Compound, System, Functional, Remark, "Hf 4f7/2 binding energy (referenced to the vacuum level of the adsorbate-free surface, calibrated to one measured line) [eV]"
hydroxylated monoclinic HfO2 (001) facet with 7.6 μ-OH groups per nm², "surface Hf atom (bonded to 6 O, and to F of the adsorbate; 0.9 Å below the adsorbate-free surface's top heavy atom; one of 2 alike) beside reacted F2 (split into 2 × F (on Hf)), coverage 0.95 × 10¹⁴ cm⁻²", PBEsol ΔSCF on r2SCAN+rVV10 geometries, "its lab check passed, but had no case like this; its calibration, in a metal, may not carry over; other products may be lower; less sure for a transition metal in a compound", 20.90